DFT results

With DFT (PBE), we obtain for rutile ruthenium(IV) oxide (-3.6% (001) biaxial strain) a DOS near E_F (about ±0.2 eV) of 0.502 states/eV per atom.
With DFT (PBEsol), we obtain for BiGaPSb (Pmm2) a DOS near E_F (about ±0.2 eV) of 0.380 states/eV per atom and a Fermi velocity averaged over the Fermi surface of 5.286 10⁵ m/s.
With DFT (PBEsol), we obtain for Fe2LuO4 (R-3m) (non-spin-polarized) a DOS near E_F (about ±0.2 eV) of 1.004 states/eV per atom and an energy difference E − E(FM start) of 683.0 meV per Fe atom.
Calculations on NiCoTa2Si2 (R3m) with DFT (PBEsol) yield a DOS near E_F (about ±0.2 eV) of 0.508 states/eV per atom.
With DFT (PBEsol), we obtain for Fe2S3 (R-3c) (+1.5% uniaxial strain along [0001]) (remark: doubtful) a DOS near E_F (about ±0.2 eV) of 0.427 states/eV per atom.
With DFT (PBE), we obtain for Ir (iridium) a DOS near E_F (about ±0.2 eV) of 0.928 states/eV per atom, a Fermi velocity averaged over the Fermi surface of 7.766 10⁵ m/s, a Hill shear modulus of 229.9 GPa, a polycrystalline Young's modulus (Hill) of 566.9 GPa, an elastic stiffness constant C11 of 599.7 GPa and an elastic stiffness constant C12 of 231.4 GPa. Measurements on Ir (Fm-3m) find a shear modulus of 210 GPa (fcc, 298 K, annealed), a Young's modulus of 538 GPa (fcc, 298 K), a C11 of 580 GPa (single crystal, 300 K) and a C12 of 242 GPa (single crystal, 300 K).
Calculations on Pd6AlBBi (P-6) with DFT (PBEsol) yield a DOS near E_F (about ±0.2 eV) of 0.307 states/eV per atom.
With DFT (PBE), we obtain for HgAsSe2 (R-3m) (constrained to the HgSbSe2 lattice) a DOS near E_F (about ±0.2 eV) of 0.544 states/eV per atom and a Fermi velocity averaged over the Fermi surface of 6.238 10⁵ m/s.